Relaxed structures from a DFT study of interstitial H near the interface of Si3N4 on Si(111)

They can include metastable forms and reference structures, such as a clean host or a free molecule. Learned potentials proposed many of the starting structures, and made any amorphous part.

A periodic cell (H51N166Si344, charge +1), relaxed in HSE06:
561
Lattice="11.5491 13.3358 0 -11.5491 13.3358 0 -0.9832 0.6514 26.3475" pbc="T T T"
Si -4.104 19.83 0.443
Si 1.615 3.389 0.497
Si -4.109 6.5 0.458
Si -0.398 6.678 0.47
Si 1.618 16.719 0.507
Si -0.394 20.021 0.464
Si 3.617 6.918 0.562
Si 3.621 20.264 0.572
Si -5.861 10.203 0.721
Si 1.785 10.176 0.662
Si 5.691 10.195 0.709
Si -0.327 13.64 0.722
Si 11.224 13.65 0.73
Si -6.256 16.935 0.691
Si 5.29 16.936 0.711
Si 1.78 23.523 0.651
Si -8.057 13.525 0.772
Si 3.494 13.518 0.772
Si -2.225 10.23 0.93
Si -2.227 23.568 0.924
Si -2.198 3.382 0.995
Si -2.178 16.709 0.957
Si -4.061 13.516 1.145
Si 7.488 13.516 1.147
Si 1.651 5.686 1.187
Si 1.653 19.023 1.183
Si -0.228 8.993 1.265
Si -0.228 22.335 1.257
Si -4.07 8.847 1.393
Si 7.482 8.843 1.385
Si -7.866 9.105 1.456
Si 3.69 9.095 1.453
Si -9.972 12.4 1.493
Si -6.082 12.404 1.55
Si 1.578 12.393 1.491
Si 5.47 12.396 1.544
Si -6.094 19.095 1.517
Si 5.452 19.099 1.531
Si -2.214 5.661 1.594
Si -8.052 15.725 1.563
Si 3.499 15.716 1.57
Si -4.268 15.815 1.585
Si 7.271 15.81 1.608
Si -2.208 18.988 1.575
Si -0.217 2.412 1.718
Si -0.213 15.738 1.712
Si -2.115 12.419 1.797
Si 9.435 12.42 1.796
Si 1.674 5.694 3.668
Si -0.22 9.014 3.719
Si 1.677 19.029 3.665
Si -0.22 22.352 3.713
Si -4.097 8.982 3.794
Si 7.453 8.98 3.788
Si 3.641 9.053 3.814
Si 3.638 22.396 3.816
Si -2.192 5.715 3.932
Si -9.916 12.401 3.864
Si -6.062 12.414 3.889
Si 1.634 12.397 3.863
Si 5.488 12.409 3.885
Si -7.987 15.731 3.909
Si 3.563 15.727 3.914
Si -4.151 15.762 3.928
Si 7.393 15.758 3.944
Si -2.19 19.045 3.917
Si -6.031 19.087 3.882
Si 5.518 19.088 3.892
Si -0.24 2.387 4.027
Si -0.24 15.718 4.021
Si -2.119 12.393 4.078
Si 9.43 12.393 4.077
Si 1.699 7.907 4.538
Si 1.697 21.244 4.534
Si 3.574 4.626 4.63
Si -2.145 7.952 4.622
Si 7.427 11.248 4.595
Si -7.975 11.278 4.613
Si -4.123 11.251 4.595
Si 3.576 11.273 4.61
Si -0.225 17.967 4.645
Si 3.574 17.959 4.632
Si -2.144 21.284 4.612
Si -0.226 4.634 4.655
Si -6.021 7.96 4.678
Si 5.531 7.956 4.676
Si -0.212 11.211 4.683
Si -9.871 14.599 4.743
Si -6.055 14.632 4.699
Si -2.213 14.643 4.742
Si 1.677 14.595 4.741
Si 5.492 14.624 4.707
Si 9.337 14.642 4.747
Si -4.124 17.965 4.706
Si 7.424 17.965 4.715
Si -0.212 24.548 4.683
Si 1.696 7.913 6.933
Si 1.694 21.248 6.928
Si -0.255 4.616 7.022
Si -2.169 7.944 6.985
Si -6.033 7.961 7.031
Si 5.518 7.959 7.029
Si -7.959 11.281 6.956
Si -4.138 11.282 6.969
Si -0.234 11.274 7.022
Si 3.591 11.278 6.955
Si 7.413 11.28 6.97
Si -7.962 17.945 7.018
Si -0.253 17.949 7.012
Si 3.59 17.941 7.019
Si -2.169 21.278 6.978
Si -0.234 24.61 7.022
Si -4.106 4.621 7.058
Si -9.87 14.615 7.089
Si -6.036 14.633 7.051
Si -2.211 14.625 7.091
Si 1.68 14.612 7.086
Si 5.514 14.627 7.056
Si 9.339 14.623 7.094
Si -4.105 17.958 7.051
Si 1.69 10.147 7.717
Si -2.197 10.18 7.707
Si -2.196 23.513 7.707
Si 1.69 23.482 7.714
Si -4.11 6.847 7.792
Si -0.232 6.835 7.764
Si 3.608 6.815 7.807
Si -6.051 10.193 7.797
Si 5.5 10.19 7.798
Si -11.809 13.518 7.838
Si -7.936 13.479 7.795
Si -0.261 13.519 7.835
Si 3.612 13.475 7.795
Si 1.657 16.851 7.846
Si -4.109 20.181 7.791
Si -0.233 20.166 7.755
Si 3.606 20.15 7.8
Si -2.187 3.502 7.864
Si 1.656 3.519 7.85
Si -4.143 13.494 7.856
Si 7.409 13.492 7.863
Si -2.187 16.841 7.857
Si -6.018 16.858 7.854
Si 5.532 16.851 7.86
Si -2.204 10.183 10.028
Si 1.684 10.184 10.04
Si -2.202 23.518 10.03
Si 1.686 23.516 10.036
Si -4.133 6.833 10.141
Si -0.234 6.828 10.113
Si -7.922 13.471 10.13
Si 3.63 13.47 10.128
Si -4.132 20.17 10.143
Si -0.233 20.157 10.104
Si -2.204 3.479 10.24
Si 1.641 3.529 10.229
Si 3.627 6.792 10.179
Si -6.057 10.194 10.161
Si 5.493 10.194 10.162
Si -4.155 13.487 10.249
Si -11.806 13.556 10.209
Si -0.254 13.559 10.205
Si -2.202 16.821 10.235
Si 5.567 16.85 10.247
Si -5.99 16.861 10.241
Si 1.648 16.861 10.223
Si 3.626 20.124 10.169
Si 7.399 13.487 10.258
Si -0.258 9.09 10.722
Si -0.255 22.417 10.71
Si -7.992 9.029 10.834
Si 3.555 9.033 10.839
Si -4.106 9.071 10.834
Si -7.942 15.705 10.828
Si 3.611 15.7 10.834
Si -4.105 22.406 10.837
Si -2.191 5.74 10.868
Si -9.857 12.396 10.867
Si -2.177 12.375 10.865
Si 1.693 12.401 10.867
Si 9.373 12.371 10.879
Si -2.191 19.079 10.872
Si 1.683 5.766 11.019
Si 1.683 19.096 11.008
Si -0.279 2.446 11.121
Si -6.078 12.369 11.111
Si 5.473 12.368 11.111
Si -4.11 15.694 11.134
Si -0.276 15.785 11.113
Si -5.994 19.069 11.122
Si 5.551 19.064 11.107
Si 7.446 15.687 11.162
Si -0.3 9.112 13.012
Si -0.287 22.421 12.998
Si -7.957 15.716 13.125
Si 3.606 15.701 13.133
Si 3.47 22.387 13.147
Si -2.195 5.804 13.186
Si -4.164 9.084 13.152
Si 3.462 9.06 13.152
Si -2.182 12.347 13.184
Si 9.375 12.35 13.201
Si -9.884 12.451 13.202
Si 1.667 12.467 13.201
Si -2.187 19.144 13.194
Si -4.158 22.425 13.156
Si 1.768 5.831 13.41
Si 1.777 19.147 13.397
Si 5.394 12.33 13.548
Si -0.302 2.577 13.559
Si -6.159 12.333 13.553
Si 7.468 15.647 13.64
Si -4.087 15.659 13.601
Si -0.292 15.914 13.552
Si -5.943 19.082 13.581
Si 5.598 19.075 13.553
Si -2.197 8.045 13.867
Si -0.209 11.296 13.896
Si -2.189 21.385 13.873
Si -0.206 24.594 13.885
Si -6.123 8.094 13.998
Si 5.425 8.113 14.005
Si -4.108 11.255 14.007
Si 7.444 11.257 14.013
Si -9.886 14.7 14.016
Si 1.673 14.71 14.032
Si 1.507 8.097 14.077
Si -7.907 17.839 14.097
Si 3.648 17.826 14.091
Si 1.522 21.406 14.069
Si -0.254 5.046 14.212
Si -8.167 11.125 14.173
Si 3.378 11.139 14.171
Si -2.035 14.414 14.237
Si -0.247 18.377 14.209
Si -3.91 4.658 14.341
Si 9.53 14.403 14.297
Si -6.233 14.579 14.315
Si 5.322 14.56 14.339
Si -3.886 17.977 14.347
H -3.918 11.065 15.483
H 7.628 11.061 15.483
N -1.909 8.198 15.592
N -6.171 8.698 15.622
N 5.372 8.761 15.612
N 0.112 11.329 15.641
N -1.871 21.543 15.592
N 0.144 24.562 15.623
N -9.582 14.76 15.724
N 1.961 14.793 15.743
N -8.022 17.224 15.699
N 3.535 17.224 15.694
N -0.547 5.885 15.824
N 0.991 8.488 15.788
N -8.551 10.458 15.815
N 2.967 10.488 15.814
H -4.413 15.347 15.77
H 7.107 15.475 15.8
N -0.525 19.196 15.835
N 1.033 21.771 15.79
N 9.838 13.581 15.855
N -1.82 13.656 15.87
N -3.45 4.802 16.034
H -2.274 9.059 15.978
N -3.357 18.011 16.04
H -2.175 22.436 15.966
N -6.744 14.645 16.058
N 4.787 14.579 16.067
H -5.434 8.33 16.218
H 6.17 8.505 16.186
Si -0.446 7.634 16.311
Si 1.286 10.167 16.32
Si -8.231 15.589 16.299
Si 3.353 15.587 16.311
Si -0.42 20.95 16.309
Si 1.322 23.445 16.316
H -10.027 14.113 16.379
H 1.532 14.133 16.387
Si -1.83 5.014 16.646
Si -7.251 9.571 16.628
Si 4.273 9.606 16.626
H -0.286 3.198 16.692
Si -0.655 12.506 16.679
H -0.176 16.502 16.721
Si -1.754 18.306 16.69
Si -0.593 25.731 16.659
N -4.206 15.354 16.778
N 7.169 15.578 16.81
N -1.262 3.398 16.866
H -2.353 11.082 17.011
N -1.121 16.725 17.004
Si -3.061 13.89 17.064
Si 8.758 13.365 17.198
N -4.563 13.006 17.284
N 7.038 13.015 17.271
Si -4.29 17.141 17.264
Si 7.113 17.273 17.261
Si -7.457 17.659 17.283
Si 4.036 17.733 17.284
Si -5.681 14.446 17.396
Si 5.947 14.492 17.378
H 3.259 7.634 17.495
N -5.824 17.632 17.46
N 5.641 17.948 17.505
H 3.232 20.963 17.519
H -3.362 21.202 17.524
H 2.171 5.534 17.591
H -3.369 7.888 17.553
N -1.848 11.711 17.626
H -8.053 12.364 17.555
H 3.486 12.44 17.579
N -6.33 10.567 17.684
N 5.195 10.595 17.68
N -10.907 13.053 17.729
H 2.006 18.758 17.686
N -1.889 25.243 17.663
N 3.656 8.521 17.787
N 0.557 13.082 17.804
N 3.664 21.84 17.795
N -8.308 16.191 17.892
N 3.269 16.215 17.892
N 3.084 5.529 18.03
N -0.722 8.175 18.042
N 0.982 10.418 18.028
Si 6.601 11.512 18.04
N 2.945 18.867 18.048
N -0.705 21.483 18.038
N 0.986 23.734 18.017
Si -4.943 11.498 18.061
N -1.975 5.817 18.164
H -11.26 13.875 18.212
N -1.981 19.133 18.184
Si -1.903 2.713 18.291
H 0.281 13.927 18.293
Si -2.276 7.438 18.408
N -2.12 14.331 18.432
N 9.386 14.374 18.436
Si -1.739 16.015 18.417
Si -2.27 20.769 18.389
N -3.702 10.354 18.543
N 7.837 10.361 18.521
N -8.336 12.143 18.503
N 3.189 12.181 18.513
N -3.371 3.614 18.643
Si -10.005 11.931 18.708
Si 1.524 11.945 18.725
N -3.277 16.851 18.659
H -1.531 5.36 18.951
Si 0.085 9.346 19.041
N -6.433 14.75 19.014
N 5.137 14.772 19.015
H -1.499 18.723 18.976
Si 0.085 22.67 19.035
Si -2.315 24.547 19.133
H 0.134 3.529 19.17
Si -7.108 11.143 19.181
Si -2.311 11.186 19.186
Si 4.433 11.178 19.181
Si -7.112 8.378 19.305
Si 4.438 8.396 19.295
N -0.597 2.885 19.44
N -5.421 8.107 19.38
H 0.275 16.691 19.386
N -5.421 21.438 19.363
N -5.67 12.049 19.5
N 5.877 12.071 19.483
H -4.211 14.396 19.515
H 7.329 14.416 19.544
Si -7.802 15.89 19.456
Si 3.774 15.899 19.454
N -0.509 16.096 19.616
Si 3.116 5.583 19.746
Si -4.206 9.238 19.69
Si -4.209 22.584 19.666
Si 3.086 18.912 19.758
Si -2.864 13.978 19.939
Si 8.686 13.999 19.943
H -9.926 15.112 19.926
N -3.075 7.774 20.005
N -1.206 10.141 20.037
H 1.732 14.89 19.954
N -3.07 21.115 19.98
N -1.21 23.484 19.996
Si -3.756 4.168 20.179
N 3.716 7.139 20.152
Si -5.992 13.561 20.175
Si 5.58 13.587 20.172
Si -3.709 17.479 20.171
N 3.712 20.462 20.157
N -4.938 5.408 20.301
N 1.184 8.997 20.349
N -7.426 9.809 20.269
N 4.121 9.823 20.26
N -2.952 12.313 20.322
N 8.586 12.321 20.31
N -7.454 17.491 20.255
N 4.07 17.496 20.281
N -4.894 18.727 20.257
N 1.182 22.332 20.349
N -10.048 11.96 20.441
N 1.55 6.093 20.523
Si -4.723 7.006 20.483
N 1.498 11.963 20.458
N -9.114 15.325 20.498
N 2.471 15.321 20.501
Si -4.704 20.336 20.455
N 1.54 19.442 20.553
Si 2.205 7.686 20.827
H -2.472 7.879 20.826
Si 2.207 21.026 20.836
H -2.469 21.228 20.802
N -2.262 4.517 20.935
N -2.218 17.825 20.928
Si -1.177 3.147 21.014
N -4.344 9.927 21.221
N 7.199 9.922 21.204
N -2.398 15.099 21.17
N 9.17 15.144 21.157
Si -1.163 16.423 21.169
N -4.753 16.555 21.21
N 6.776 16.567 21.235
Si -6.007 17.736 21.204
Si 5.512 17.743 21.233
N -7.194 12.945 21.267
N 4.371 12.947 21.264
Si 1.362 10.478 21.381
Si 1.358 23.814 21.368
Si -8.8 12.51 21.62
Si 2.768 12.509 21.627
N -4.996 13.975 21.551
N 6.57 13.984 21.569
Si -3.807 11.531 21.73
Si 7.735 11.535 21.704
N 0.339 3.906 21.787
Si -1.333 10.082 21.81
N 0.418 17.248 21.838
Si -1.338 23.428 21.775
Si 0.674 5.565 21.894
Si 0.707 18.909 21.937
Si 3.766 9.645 22.028
Si -7.784 9.654 22.035
Si -3.95 15.266 21.967
Si 7.612 15.289 21.975
N -5.004 20.67 22.128
N -5.021 7.35 22.153
Si -9.478 15.304 22.213
Si 2.081 15.317 22.212
N -8.816 10.937 22.335
N 2.743 10.933 22.34
N 2.716 8.263 22.374
N 2.725 21.61 22.378
Si -2.113 5.035 22.524
N -0.829 6.201 22.521
N 0.153 10.421 22.532
Si -2.096 18.378 22.504
N -0.811 19.525 22.545
Si -4.945 22.295 22.531
N 0.143 23.771 22.512
Si -4.95 8.971 22.553
N -2.427 11.154 22.614
Si -6.07 13.128 22.569
Si 5.489 13.13 22.569
N -2.434 24.487 22.59
N -1.931 22.019 22.747
N -1.94 8.685 22.772
N -9.127 13.684 22.765
N 2.43 13.687 22.763
N -6.327 18.302 22.852
N 5.199 18.315 22.88
N -5.017 11.89 23.006
N 6.527 11.877 22.995
H 2.61 5.48 23.106
N 5.081 9.532 23.052
N -6.47 9.559 23.063
H 2.639 18.849 23.144
N 0.602 15.24 23.197
N -10.945 15.261 23.196
N -8.21 16.03 23.247
N -3.48 5.513 23.324
N 1.691 5.882 23.274
N 3.332 16.035 23.266
N -1.581 16.868 23.295
N -3.46 18.841 23.31
N 1.717 19.243 23.313
N -1.597 3.606 23.396
Si -5.081 6.105 23.398
Si -5.065 19.432 23.378
Si 0.101 3.528 23.493
Si 0.136 16.854 23.511
Si -1.061 7.463 23.66
N -3.744 15.217 23.661
N 7.813 15.236 23.671
Si -1.053 20.811 23.656
Si 1.973 7.539 23.773
Si -2.645 9.909 23.805
Si 1.985 20.901 23.787
Si -2.646 23.242 23.778
N -6.59 13.902 24.007
N 4.965 13.903 24.009
Si -8.254 14.415 24.027
Si 3.3 14.413 24.028
Si -7.138 17.182 23.992
Si 4.402 17.187 24.015
N 0.426 8.197 24.143
N -4.267 9.53 24.084
Si 5.946 10.638 24.059
Si -5.604 10.654 24.075
N 0.431 21.553 24.137
N -4.263 22.852 24.064
Si 0.191 9.931 24.19
Si 0.183 23.286 24.173
Si -2.42 2.666 24.587
Si -5.193 14.847 24.562
Si 6.36 14.856 24.562
Si -2.41 15.972 24.551
N -1.378 10.151 24.92
Si 0.587 15.026 24.902
Si -10.959 15.053 24.904
N -5.939 16.309 24.872
N 5.603 16.311 24.888
N -1.387 23.492 24.901
Si -3.185 5.697 25.008
H 3.9 7.979 24.96
H -9.541 11.211 24.959
H 2.022 11.184 24.971
Si -3.168 19.034 24.995
H 3.906 21.364 24.98
N -1.857 6.863 25.137
N -4.793 19.769 25.14
N -1.851 20.21 25.131
N 0.634 3.494 25.164
N -4.805 6.447 25.158
N 2.965 7.643 25.167
H -6.602 12.249 25.225
H 4.953 12.236 25.21
N 0.62 16.814 25.176
H -5.256 16.983 25.213
H 6.287 16.983 25.231
N 2.976 21.013 25.181
N 1.13 10.82 25.276
H -1.416 11.077 25.326
N -1.197 14.786 25.337
H -8.149 18.91 25.306
H 3.399 18.916 25.328
N 1.12 24.175 25.264
H -1.434 24.417 25.308
N -1.192 1.473 25.353
N -6.483 11.249 25.386
N 5.067 11.235 25.371
N -9.385 14.333 25.383
N 2.164 14.322 25.384
N -7.647 18.033 25.377
N 3.891 18.034 25.401
N -3 4.032 25.595
H -3.891 13.301 25.606
H 7.669 13.317 25.608
N -2.949 17.359 25.552
H -3.398 11.264 25.838
H 8.144 11.265 25.833
N -4.482 14.08 25.861
N 7.072 14.091 25.864
